LDA predicts that ordered MnZr0.5Ti0.5O3 (#146) has a calculated bandgap of 0.6 eV.
SevenNet-0 (machine-learned potential) predicts that ordered Na0.5Li0.5SbF6 (#166) has an enthalpy of formation of -2.5 eV/atom.
GGA-PBEsol gives HfTiVN3 (#156) (remark: doubtful) a density of states N(E) averaged over approximately E_F ± 0.2 eV of 0.506 states/eV per atom.
GGA-PBEsol gives α-GeTe (R3m) (-1.5% biaxial strain in the (0001) plane) (remark: doubtful: the gap is so narrow that the bands may be inverted) an electron band mass of 0.09 m0.
MACE-MPA-0 (machine-learned potential) predicts that InGaS3 (#155) has a bulk modulus B of 80 GPa.
PET-OMAD-S (machine-learned potential) predicts that Ge5C7 (#25) has a shear modulus (VRH average) of 94.81 GPa and a modulus of elasticity (Hill average) of 242.3 GPa.
LAK predicts that HfZrNbN3 (#44) (+2% uniaxial strain along [100]) has a density of states N(E) averaged over approximately E_F ± 0.2 eV of 0.301 states/eV per atom.
r²SCAN gives cubic perovskite KSnI3 (Pm-3m) (at 8 GPa) a unit cell dimension a of 5.694 Å, a ρ of 4.844 g cm⁻³, a ⟨d_NN⟩ of 3.083 Å, a d_min(I–first shell) of 2.847 Å, a longest I–X distance (X = first-shell neighbor) of 2.847 Å and a volume change of -23.18 %.
SevenNet-0 (machine-learned potential) predicts that platinum(II) sulfide (#131) (+2% biaxial strain in the (001) plane) (remark: without LO-TO splitting) has a highest optical phonon frequency at Γ of 407 cm⁻¹.
SevenNet-0 (machine-learned potential) predicts that InGaAlAs3 (#156) has a shear modulus (VRH average) of 22.05 GPa, a modulus of elasticity (Hill average) of 58.07 GPa, a c11 of 86.33 GPa, a c12 of 38.24 GPa, a c13 of 33.01 GPa and a c33 of 94.63 GPa.
r²SCAN gives Sr2PbZrO6 (Fm-3m) (at 5 GPa) a unit cell dimension a of 8.289 Å, a ρ of 6.643 g cm⁻³, a ⟨d_NN⟩ of 2.226 Å, a d_min(Pb–first shell) of 2.102 Å, a longest Pb–X distance (X = first-shell neighbor) of 2.102 Å and a volume change of -3.069 %.
GGA-PBEsol predicts that Ni4AgCuSb2 (#6) has a density of states N(E) averaged over approximately E_F ± 0.2 eV of 0.600 states/eV per atom.
r2SCAN+rVV10 gives wurtzite magnesium telluride a harmonic mean of the directional hole effective masses of 0.499 m0.
RPBE predicts that Pb2ZnSTe2 (#156) has an enthalpy of formation of -0.4 eV/atom.
LDA predicts that Sr2ZrRuO6 (#123) (remark: not the ground state) has a magnetic moment of 0.0 μB per atom.
r²SCAN predicts that AuAlTe2 (P-3m1) has a density of states N(E) averaged over approximately E_F ± 0.2 eV of 0.326 states/eV per atom and a ⟨v_F⟩ of 6.193 10⁵ m/s.